Simulation summary

formula	system	functional	peak restoring force on Br [eV/Å]	outward normal displacement of Br at peak force [Å]	zenith angle of the direction of travel as the ejected Br clears the surface [degrees]	lateral translational energy of Br upon detachment from the surface [eV]	slab kinetic energy at the moment of Br escape [eV]	greatest atomic displacement in the substrate at the instant the recoiling Br escapes [Å]
initially adsorbate-free Mo(110) slab with Br added at an areal density of 1.2 nm⁻²	recoil ejection of Br from the surface, outward normal impulse on an outermost bromine atom bound to the surface via 3 molybdenum neighbors, recoil energy 4.379 eV, one trajectory in a 0.84 nm² simulation cell at 0 K	r2SCAN molecular dynamics	1.91	0.70	3	0.00	0.08	0.17